Calculated properties

c-silicon, Mo interstitial, S = 1/2 center, net charge +1, symmetry ~C3v; DD-PBE0 on HSE06 geometries (remark: sensitive to the k-mesh); integrated spin density summed over all Mo sites: 0.31 electrons; integrated spin density summed over all Si sites: 0.69 electrons